When hexagonal GaInS2 (P-6m2, no. 187) (+4.5% biaxial strain in the (0001) plane) is calculated with PBE+D3(BJ) (remark: doubtful), the lowest optical phonon frequency at Γ (imaginary shown as negative) is 29.54 cm⁻¹.
When a two-dimensional (2D) nanosheet of MoSe2 (molybdenum diselenide) is calculated with DFT-PBE, the lowest optical phonon frequency at Γ (imaginary shown as negative) is 162.3 cm⁻¹.